## SrNiCuSi in P-6m2, neutral Cu interstitial, 32-atom cell, from the pure elements
PBEsol results
defect formation enthalpy ΔHf: 1.22 eV

## orthorhombic SrCdH4F8 in No. 22
PBEsol results
incompressibility: 58 GPa